Simulation summary

| Compound | Symmetry | Method | Work function Φ [eV] |
|---|---|---|---|
| orthorhombic YCa2C6(1 3 0) surface | Immm | r²SCAN | 2.71 |
| hexagonal TaS(0001) surface | P-6m2 | r²SCAN | 5.16 |